Simulation summary

With LAK on r²SCAN geometries, we obtain for an In atom (neighbours O at 2.08, 2.08, 2.15, 2.18 and 2.23 Å; nearest metal Zn at 3.10 Å; 4.15 Å from the defect) at an O vacancy (charge +1; the missing O was bonded to 2 In and 2 Zn; nearest metals In at 1.7 Å, Zn at 2.2 Å, Zn at 2.5 Å, In at 2.6 Å and Zn at 2.9 Å) in In-Zn-O in the amorphous phase (In:Zn at. ratio 1:2) (remark: not checked against measurements; a learned potential made the glass; it may ionize in a larger cell; the isotropic part lacks core polarization; this form is never the stable one in HSE06) an isotropic hyperfine parameter a for In-115 of 41.3 MHz, a ¹¹⁵In A-tensor principal value (smallest by absolute value) of 38.7 MHz, a ¹¹⁵In HFCC (intermediate-magnitude principal component) of 39.6 MHz and a principal ¹¹⁵In hyperfine coupling constant of greatest magnitude of 45.7 MHz.